monoclinic Ir$_{2}$CoNi (space group C2/m, monoclinic), uniaxial strain ε = +0.75% along [100] by GGA-PBEsol => lowest optical phonon frequency at Γ (imaginary shown as negative) 108.0 cm-1
HfNbAs (space group P4/nmm) by PET-OMAD-S (machine-learned potential) => lowest optical phonon frequency at Γ (imaginary shown as negative) 74.67 cm-1